Simulation summary

Compound	Symmetry	Theory	Remark	Energy of formation [eV per atom]
Cs3FeS4	I4/mmm	SCAN+rVV10	not the ground state; doubtful: it includes the strain energy of another functional's geometry	-0.89